compound, space group, functional, remark, energy of mixing from GeTe and SnTe in the I4/mmm structure [meV/atom]
Sn3GeTe4, Amm2, mBEEF, doubtful: it includes the strain energy of another functional's geometry, 13.91